DFT results

Compound, Symmetry, Method, Result, experimental value
InAgTi6, "Amm2, #38", DFT (r2SCAN), calculated density 5.92 g/cm³; energy relative to competing phases 81 meV per atom; cohesion energy 4.21 eV per atom; DOS(EF) 0.71 per eV per atom, -
Fe2Na2GeO6, "P4_3, #78", r2SCAN+U, calculated density 3.33 g/cm³, -
Ta4Hf2N3, "P4_2/mnm, #136", DFT (r2SCAN), calculated density 14.74 g/cm³; energy relative to competing phases 183 meV per atom; cohesion energy 7.56 eV per atom; DOS(EF) 0.66 per eV per atom, -
Zr6ScN8, "Fm-3m, #225", DFT (r2SCAN), calculated density 6.25 g/cm³; energy relative to competing phases 28 meV per atom; cohesion energy 6.99 eV per atom; DOS(EF) 0.16 per eV per atom, -
InMgF3, "Pm-3m, #221", r2SCAN+rVV10, calculated density 4.89 g/cm³; energy relative to competing phases 93 meV per atom; cohesion energy 4.41 eV per atom, -
Mg3Cu2S4, "R-3m, #166", DFT (r2SCAN), calculated density 3.69 g/cm³; energy relative to competing phases 36 meV per atom; cohesion energy 3.91 eV per atom, -
Sc2Mg2N, P-3m1, vdW-DF-cx, calculated density 2.74 g/cm³; energy relative to competing phases 23 meV per atom; DOS(EF) 0.83 per eV per atom, -
Sc6CN2, "P-31m, #162", DFT (r2SCAN), calculated density 3.43 g/cm³; energy relative to competing phases 24 meV per atom; cohesion energy 5.74 eV per atom; DOS(EF) 0.50 per eV per atom, -
Ta2Ga2CuLa2NaO12, "P4_2/n, #86", DFT (r2SCAN), calculated density 7.50 g/cm³; energy relative to competing phases 89 meV per atom; cohesion energy 6.16 eV per atom, -
TaTiC2, "R-3m, #166", DFT (r2SCAN), calculated density 9.86 g/cm³; energy relative to competing phases 10 meV per atom; cohesion energy 7.86 eV per atom; DOS(EF) 0.28 per eV per atom, -
AlInTeO6, "P321, #150", r2SCAN+rVV10, calculated density 6.20 g/cm³; energy relative to competing phases 19 meV per atom; cohesion energy 4.92 eV per atom, -
Ni3Si, Pm-3m, DFT (r2SCAN), calculated density 8.15 g/cm³; energy relative to competing phases -19 meV per atom; cohesion energy 5.09 eV per atom; DOS(EF) 0.51 per eV per atom, density 7.9 g/cm³ (cubic)